Simulation summary

[harmonic transition-state theory on rev-vdW-DF2] step SiClCH3* → CH3* + SiCl* on the (131) surface of C54-TiSi2 (a < b < c) with Si/Ti termination (remark: this method missed its lab check on barriers): log10 of the forward rate constant in s⁻¹ at 200 °C = -1.5, log10 of the forward rate constant in s⁻¹ at 300 °C = 0.9, log10 of the forward rate constant in s⁻¹ at 400 °C = 2.6, log10 of the reverse reaction rate per site in s⁻¹ at unit coverages and 300 °C = 2.6
[HSE06-D3(BJ)//r2SCAN+rVV10] amorphous Si2N2O with NH2, OH and NH surface densities of 1.7, 3.4 and 3.4 nm⁻², respectively, etch step (*O)Si(OH)3 + H2O(g) → *OH + Si(OH)4(g) (H2O breaking the last Si-O back bond, with a neighbouring group of the surface as the proton's relay; once the site has reacted with 2 H2O), four-coordinate Si site, Si-O = 1.62/1.63/1.63/1.68 Å in the initial state, 1.68 Å bond dissociates, 1.18 nm² periodic cell (remark: one patch of a glass that a learned potential made; one site of one small amorphous model; the saddle covers only a later part of the step; the surface is metastable, as it has a lower form): calculated electronic gap of the thin slab model at the TS geometry, counting surface states = 4.69 eV